Calculated properties

crystal; symmetry; case; theory; D(E) averaged from about 0.4 eV below to about 0.4 eV above EF [states/eV per atom]
Mg3PdAl3Ge2; P-62m; As substituting for Ge, 16.7% As; DFT (LDA); 0.217
ZrMo₃S₆Te₂; P3m1, #156; neutral Mo-on-Te antisite (Mo_Te) (site 1 of 2), cell size N_atoms = 36; rev-vdW-DF2; 0.406